Calculated properties

HSE06-D3(BJ)//r²SCAN+rVV10 predicts that the reaction SiH4(g) → SiH3* + H* (dissociative adsorption) at neighbouring atoms of two dimers in one row (bare Si and bare Si) on clean Si(001) 2×1 (surface supercell of 2.36 nm²) (remark: r2SCAN+rVV10 missed its lab check on barriers; a state with two lone dangling bonds may have a lower, spin-polarized form) has an activation energy from the adsorbed state of 0.50 eV, a ΔE‡ measured from the infinitely separated reactants of -0.05 eV, a reverse activation energy of 2.09 eV and an effective energy barrier (largest climb from any state to any later state on the path) of 0.50 eV.

r²SCAN+rVV10 gives the reaction O-H* + SiCl4 → O-SiCl3* + HCl (first ligand exchange) on amorphous SiO2 with 4.1×10¹⁴ OH/cm² (surface supercell of 1.45 nm²) (remark: this method missed its lab check on barriers; one patch of a glass that a learned potential made) an activation energy from the adsorbed state of 1.12 eV, a ΔE‡ measured from the infinitely separated reactants of 0.51 eV, a ΔE‡_rev (adsorbed products) of 1.21 eV and an overall reaction barrier, maximum energy rise from any state to a subsequent state, including product desorption of 1.12 eV.